* beta-silicon nitride (P63/m): r2SCAN meta-GGA frequency of the lowest Γ-point optical mode (negative values denote imaginary frequencies) 185.3 1/cm
* Al1 N4 Sc3 (Pmmm), +1.5% biaxial strain in the (100) plane: r2SCAN meta-GGA (remark: doubtful: two programs disagree under PBEsol) frequency of the lowest Γ-point optical mode (negative values denote imaginary frequencies) -158.2 1/cm
* Fe2 Mn1 Ni7 Pt2 (Pmmm): MACE-MPA-0 (machine-learned potential) frequency of the lowest Γ-point optical mode (negative values denote imaginary frequencies) 81.42 1/cm
* Ge1 Ru3 (Pm-3m): PET-OMat-S (machine-learned potential) frequency of the lowest Γ-point optical mode (negative values denote imaginary frequencies) -87.95 1/cm
* Au3 Co3 Fe2 (P-4m2): EAM (force field) frequency of the lowest Γ-point optical mode (negative values denote imaginary frequencies) 75.83 1/cm
* carbon, atomically thin sheet, -3% uniaxial strain along a shortest lattice vector: PET-MAD-S 1.6 (machine-learned potential) frequency of the lowest Γ-point optical mode (negative values denote imaginary frequencies) 796.0 1/cm
* Nb1 O6 Ru1 Sr2 (I4/m): MACE-MPA-0 (machine-learned potential) frequency of the lowest Γ-point optical mode (negative values denote imaginary frequencies) -45.10 1/cm
* cesium azide (P4/mmm): GGA-PBEsol frequency of the lowest Γ-point optical mode (negative values denote imaginary frequencies) 94.72 1/cm, average ε_∞ 2.713, static refractive index n(0) averaged over directions 1.647, birefringence (n_e − n_o) 0.401
* Ge1 O8 Si2 Zr1 (R3m): MACE-MPA-0 (machine-learned potential) frequency of the lowest Γ-point optical mode (negative values denote imaginary frequencies) -134.9 1/cm
* Mo1 N2 Nb1 (P4/mmm): PET-OMat-S (machine-learned potential) frequency of the lowest Γ-point optical mode (negative values denote imaginary frequencies) -346.3 1/cm
* Ga1 In1 S2 (P3m1): PET-OMat-S+D3(BJ) (machine-learned potential) frequency of the lowest Γ-point optical mode (negative values denote imaginary frequencies) 18.48 1/cm
* Al1 Ga1 Pb1 Te4 (I222): MACE-MPA-0 (machine-learned potential) frequency of the lowest Γ-point optical mode (negative values denote imaginary frequencies) -44.23 1/cm
* aluminum nitride, -1% uniaxial strain along [11-20]: PET-MAD-S 1.6 (machine-learned potential) frequency of the lowest Γ-point optical mode (negative values denote imaginary frequencies) 245.4 1/cm
* Hg1 S2 Zn1 (P3m1): r2SCAN meta-GGA frequency of the lowest Γ-point optical mode (negative values denote imaginary frequencies) 39.90 1/cm
* Pd2Au (Immm), +6.75% shear strain between [100] and [010]: EAM (force field) frequency of the lowest Γ-point optical mode (negative values denote imaginary frequencies) 81.00 1/cm
* Cd1 Mn1 S2 (R3m): PET-OMat-S (machine-learned potential) (remark: not the ground state) frequency of the lowest Γ-point optical mode (negative values denote imaginary frequencies) 48.33 1/cm
* As1 Ga1 In1 N1 (Pmm2): PET-OMat-S (machine-learned potential) frequency of the lowest Γ-point optical mode (negative values denote imaginary frequencies) 85.88 1/cm
* molybdenum ditelluride, atomically thin sheet, +4% biaxial strain in its plane: PET-OMat-S (machine-learned potential) frequency of the lowest Γ-point optical mode (negative values denote imaginary frequencies) 110.3 1/cm
* NaTl-type lithium aluminide: SCAN (remark: doubtful) frequency of the lowest Γ-point optical mode (negative values denote imaginary frequencies) -252.0 1/cm
* Hg1 Te2 Zn1 (P3m1): GGA-PBE frequency of the lowest Γ-point optical mode (negative values denote imaginary frequencies) 24.24 1/cm
* Br1 Cl2 Rb3 (P-3m1): GGA-PBE frequency of the lowest Γ-point optical mode (negative values denote imaginary frequencies) 59.11 1/cm, average ε_∞ 2.657, static refractive index n(0) averaged over directions 1.630, birefringence (n_e − n_o) -0.003
* IrRhCu6 (P-6m2): PET-OMAD-S (machine-learned potential) frequency of the lowest Γ-point optical mode (negative values denote imaginary frequencies) 64.04 1/cm
* chromium mononitride (P-6m2), on the lattice of WN: GGA-PBE frequency of the lowest Γ-point optical mode (negative values denote imaginary frequencies) -256.4 1/cm
* β1-trinickel silicide: GGA-PBE frequency of the lowest Γ-point optical mode (negative values denote imaginary frequencies) 195.0 1/cm